DFT results

According to transition-state theory on rev-vdW-DF2//r2SCAN+rVV10 (no better than guessing on published processes), the initial uptake of HfI4 after the inhibitor acetic acid (100 Pa; a layer with a one-molecule gap in each cell wherever it stays) on clean Cu(111) compared with amorphous SiO₂ with an OH density of 4.1 nm⁻² (precursor partial pressure 10 Pa) (remark: this method missed its lab check on sticking probabilities; first steps on ideal surfaces, not a film's selectivity; one patch of a glass that a learned potential made; the reference surface relaxed to a lower form; the slab has a lower form; this approach missed its lab check on selectivity; uptake on Cu(111) is rough; uptake on SiO2 may be too high) has a lg of the substrate-to-substrate uptake rate ratio, Cu(111) divided by SiO₂, T = 150 °C of -8.2.